1. gaseous COBr2, name: carbonyl bromide: ωB97M-V without VV10//ωB97X-D3(BJ) (remark: not checked against measurements) mean electronic polarisability at zero frequency 9.01 Å³
2. ZnO (P63mc) with Sr on 6.25% of the Zn sites (2.6×10²¹ cm⁻³), periodic array of neutral dopants, at the undoped r2SCAN lattice, no spin-orbit coupling: DFT-r2SCAN (remark: not checked against measurements) ratio of doped to pristine conduction band velocity where EF would lie with one electron per dopant, corrected for the array's zone folding 1.02, retained spectral weight (unfolded conduction band, at the level for 1 electron/dopant) 88 %, fraction of conduction-band weight on strontium at the level one electron per dopant would fill to 1.1 %, site-projected conduction-band weight (replaced atom, before doping, at the level reached with one electron per dopant) 2.6 %
3. N2 on clean RuAl(110), undissociated, 1.00 molecules/nm²: RPBE (remark: the same calculation in r2SCAN+rVV10 missed its lab check) ΔE_ads (negative means binding) -0.55 eV
4. amorphous MoO3 with an OH density of 4.1 nm⁻², as a model of native Mo oxide, tricarbonyl(trimethylenemethane)ruthenium adsorbed on a full inhibitor layer of 3-hexyne (bound by hexyne + H* → C6H11*; 2.7 per nm²), less one molecule per cell,, A = 1.46 nm², P = 10 Pa: transition-state theory on r²SCAN+rVV10 (remark: not checked against measurements; one patch of a glass that a learned potential made; with estimated vibrations) log10 of the equilibrium fractional coverage by the intact molecule at 250 °C, ignoring reactions -6.8